## HfPtS4 [P2/m], -1.5% uniaxial strain along [001]
MACE-MPA-0+D3(BJ) (machine-learned potential) results
remark: without LO-TO splitting
highest zone-center phonon: 343 cm⁻¹

## Pb3SnNb2O9 [P4/mmm]
PBEsol results
computed band gap: 0.00 eV

## α-Ge3N4
PBE results
electron effective mass: 0.24 electron masses

## K2NiF4-type Ba2PbO4, P = 20 GPa
HSE06@PBE results
computed smallest direct gap: 3.724 eV

## C, 2D sheet, +4% in-plane uniaxial strain perpendicular to the shortest lattice vector
CHGNet 0.3.0 (machine-learned potential) results
energy relative to the unstrained cell: 33.00 meV/atom
uniaxial stress, positive in tension: 10.11 N/m

## LaLuSc2O6 [P-3m1]
SevenNet-0 (machine-learned potential) results
bulk modulus: 151 GPa

## Ag, -1% strain applied along the [001] axis
EAM (force field) results
energy relative to the unstrained cell: 0.279 meV/atom
uniaxial stress, positive in tension: -0.514 GPa

## ordered HgS0.5Se0.5 [P3m1]
PBE results
volume: 29.0 Å³ per atom